{"formula": "Er2Ba3O5Br2", "sg": "No. 139", "xc": "HSE", "remark": "4f levels left out", "computed E_gap [eV]": 5.22}
{"formula": "BiNb3O9", "sg": "P21/m", "xc": "HSE", "computed E_gap [eV]": 3.42}
{"formula": "pyrite-type magnesium ditelluride", "xc": "DD-r2SCANH with spin-orbit coupling", "computed E_gap [eV]": 1.85}
{"formula": "SnCs2S3", "sg": "No. 12", "xc": "HSE", "computed E_gap [eV]": 3.51}
{"formula": "Hg2GeSiAs4", "sg": "No. 82", "xc": "HSE", "computed E_gap [eV]": 0.08}
{"formula": "Cu5Er4K3Te10", "sg": "No. 31", "xc": "r2SCAN+rVV10", "remark": "4f levels left out", "computed E_gap [eV]": 0.61}
{"formula": "palladous sulfate", "sg": "No. 15", "xc": "HSE", "computed E_gap [eV]": 3.15}
{"formula": "AgYTe2", "sg": "No. 113", "xc": "DD-RSH-CAM with spin-orbit coupling", "computed E_gap [eV]": 1.47}
{"formula": "NiTaRb2S4", "sg": "No. 15", "xc": "HSE", "computed E_gap [eV]": 2.56}
{"formula": "FeTi5Sb2", "sg": "No. 140", "xc": "r²SCAN", "computed E_gap [eV]": 0.00}
{"formula": "Nd8SrAg7Cs16Br48", "sg": "No. 225", "xc": "HSEsol", "remark": "4f levels left out", "computed E_gap [eV]": 0.00}
{"formula": "SnCs2As2", "sg": "No. 72", "xc": "an optimally tuned hybrid with spin-orbit coupling", "computed E_gap [eV]": 2.01}
{"formula": "Ca3N2", "sg": "C2/m", "xc": "HSE", "computed E_gap [eV]": 2.42, "expt.": "Ca3N2 (α, anti-bixbyite, Ia-3): band gap = 1.55 eV"}
{"formula": "AgCu2Pd2Pr", "sg": "No. 44", "xc": "r²SCAN", "remark": "4f levels left out", "computed E_gap [eV]": 0.00}
{"formula": "K2HgSnTe4", "sg": "I-42m", "xc": "HSE", "computed E_gap [eV]": 1.11}
{"formula": "ZnMg3S4", "sg": "No. 215", "xc": "r2SCANh", "computed E_gap [eV]": 4.21}